First-principles data

According to GGA-PBEsol, cubic CoAu₃ (space group Pm-3m) (remark: not the ground state; doubtful: it includes the strain energy of another functional's geometry) has an energy of mixing from Au and Co in the Fm-3m structure of 362.4 meV/atom.